## intermetallic CaLaRu2Sn2 (space group P4mm, tetragonal)
PBEsol results
formation energy: -0.47 eV per atom

## intermetallic HfMnRuRh (space group F-43m, cubic)
SCAN results
remark: doubtful: it includes the strain energy of another functional's geometry
formation energy: -0.67 eV per atom

## rubidium platinum telluride (Rb2Pt3Te4) (space group Fmmm, orthorhombic)
PET-MAD-S 1.6 (machine-learned potential) results
formation energy: -0.68 eV per atom

## GaAlNAs (space group Pmn21, orthorhombic)
optB88-vdW results
remark: doubtful: it includes the strain energy of another functional's geometry
formation energy: -0.63 eV per atom

## CoSi2Al6 (space group P-62m, hexagonal)
r2SCAN results
formation energy: -0.11 eV per atom

## lanthanum arsenide (La4As) (space group Pm-3m, cubic)
r2SCAN results
formation energy: -0.46 eV per atom

## Rb2TeO2F4 (space group C2/m)
SevenNet-0 (machine-learned potential) results
formation energy: -2.06 eV per atom

## yttrium ruthenium antimonide (YRu2Sb2) (space group I4/mmm, tetragonal)
revTPSS results
formation energy: -0.44 eV per atom

## intermetallic Nb5Sn (space group Cmmm, orthorhombic)
PBEsol results
formation energy: -0.12 eV per atom

## LaYInAl (space group F-43m)
rev-vdW-DF2 results
formation energy: -0.45 eV per atom

## scandium cadmium oxide (Sc2CdO4) (space group R3m, rhombohedral)
r²SCAN-L results
formation energy: -2.92 eV per atom

## full-Heusler VNi2Sn
PBEsol results
formation energy: -0.15 eV per atom

## C2GeSi2 (space group R-3m, rhombohedral)
r2SCAN results
formation energy: 0.88 eV per atom

## Ba3As2P4N8O6 (space group P-1, triclinic)
SevenNet-0 (machine-learned potential) results
formation energy: -1.38 eV per atom

## Mo2PtRh (space group Cmmm)
r2SCAN results
formation energy: -0.24 eV per atom

## half-Heusler HfIrBi (space group F-43m, cubic)
LDA results
formation energy: -0.61 eV per atom

## magnesium lanthanum arsenide (Mg2LaAs2) (space group P-3m1, trigonal)
MS-PBEl results
formation energy: -0.98 eV per atom

## Sc6Ru2Li3Ag (space group I4mm)
PET-OMat-S (machine-learned potential) results
formation energy: -0.22 eV per atom

## Pb3CdSSe3 (space group Imm2, orthorhombic)
LDA results
remark: doubtful: it includes the strain energy of another functional's geometry
formation energy: -0.47 eV per atom

## Sr2Li2HfSe5 (space group C2/m)
WC results
remark: doubtful: it includes the strain energy of another functional's geometry
formation energy: -1.60 eV per atom

## fluorite-type BaBr2
MS-B86bl results
formation energy: -2.32 eV per atom
measured: BaBr2 (PbCl2 type, Pnma): formation enthalpy -758 kJ/mol

## Na2SeI4 (space group I4/mmm)
LAK results
formation energy: -0.87 eV per atom

## BaAg5 (space group F-43m)
MACE-MPA-0 (machine-learned potential) results
formation energy: -0.13 eV per atom

## magnesium mercury sulfide (MgHg4S5) (space group R3m, rhombohedral)
rev-vdW-DF2 results
remark: doubtful: it includes the strain energy of another functional's geometry
formation energy: -0.45 eV per atom